Simulation summary

CaMgTi2O6 [R3], pair: Ca Mg by PET-MAD, in a cluster expansion on structures that the potential relaxed and DFT didn't -> order–disorder temperature T_OD from a cluster expansion (CE) of ML-potential energies 1190 K, temperature at which the structure becomes fully disordered in a cluster expansion trained on machine-learning potential energies 1260 K, antisite fraction at 1000 K from an MLIP-based cluster expansion 8.3 %, E_ord (MLIP-CE) 13 meV per atom
Fe5Ga2Si [I4/mmm], pair: Ga Si by PET-OMATPES, in a cluster expansion on structures that the potential relaxed and DFT didn't -> order–disorder temperature T_OD from a cluster expansion (CE) of ML-potential energies 1140 K, antisite fraction at 1000 K from an MLIP-based cluster expansion 22.2 %, E_ord (MLIP-CE) 24 meV per atom